First-principles data

vdW-DF-cx predicts that a (11-20) thin film of TaTiSi2 (about 7 Å thick ({110} on the underlying cubic axes), with Al for the outermost Si) has a work function of 3.79 eV.
r2SCAN+rVV10 predicts that the Sc3PdNi2 (110) surface (P4/mmm, No. 123) (9.0 Å film) has a work function of 3.64 eV.